Calculated properties

Calculations on Hf₂Ta₂CN₃ (Pmmm, #47) with AM05 yield a volume per atom of 11.0 Å³/atom.
With BEEF-vdW, we obtain for Ti₃IrAgIn₃ (P6̄, #174) a volume per atom of 19.1 Å³/atom.